- MgCd2FeSn2O8 in #17, ion: Mg, by: vacancy, directions: 1: a learned potential (on structures that it relaxed and DFT didn't) migration barrier for Mg by vacancies along the easiest path, by a learned potential 3.75 eV